Simulation summary

* Bi2GeTe4 [R3m]: the study of doping limits (r2SCAN+rVV10, against HSE06's band edges) n-type pinning energy below the CBM 0.61 eV, p-type Fermi-level pinning energy above the valence-band maximum 0.06 eV
* Cu3GaSe4 [I-42m, #121]: DFT (r2SCAN) enthalpy of formation -0.4 eV atom⁻¹
* In2BiAs [I-42d, #122]: HSE06+D3 (remark: without spin-orbit coupling) calculated band-gap energy 0.0 eV
* ZrMoN [P4/nmm, #129], (001) face: DFT (r2SCAN) E_ads(H) from r2SCAN 0.484 eV
* (NH4)2TeBr6 [Fm-3m, #225]: HSE06+D3 enthalpy of formation -0.6 eV atom⁻¹
* SrCoOSe [P63mc, #186]: r2SCAN+rVV10 net spin moment 0.0 μB per atom
* Zr3O [P6322, #182]: DFT (r2SCAN) enthalpy of formation -1.5 eV atom⁻¹
* Mn4Fe3Al [C2/m, #12]: DFT (r2SCAN) bulk modulus 99 GPa